Computed values

r²SCAN gives Al2S6Zn3 [R3, #146] a unit-cell parameter a of 6.554 Å and a c of 18.35 Å.
PBE predicts that Cl4MnNa2 [Pbam, #55] has a net magnetization of 0.71 μB/atom.
LDA predicts that Co2IrPdSi8 [P2/m, #10] has a formation energy from the elements of -0.53 eV atom⁻¹.
PBE predicts that the neutral selenium vacancy (VSe) in Cd3SeTe2 [P3m1, #156] (24-atom supercell) has a mean radial displacement of the defect's first coordination shell (positive outward) of -0.031 Å and a largest displacement magnitude among host-lattice atoms of 0.804 Å.